{"compound": "monoclinic Hf2N3Y2 (001) surface", "space_group": "C2/m", "system": "10.9 Å thick film", "method": "LDA", "electronic DOS in a window of about ±0.2 eV centered on the Fermi energy [states/eV per atom]": 0.554}